Calculated properties

formula  theory  remark  Mo-C distance in the transition state (breaking bond) [Å]  net Bader charge on the adsorbate in the transition state [e]  zero-point correction to the forward barrier [eV]
Mo(CH2CHCH2)(CO)* → Mo(CO)* + CH2CHCH2* on Mo(111)  rev-vdW-DF2  the saddle has no imaginary mode on a rigid slab; DFT didn't follow the whole path  3.42  -1.75  -0.06